We ran rev-vdW-DF2 on Mo(NH3)(CO)6(ads) on β-Mo2N(001) (Mo/N-term.) and found that its Mo-N bond length of the adsorbed species is 2.33 Å.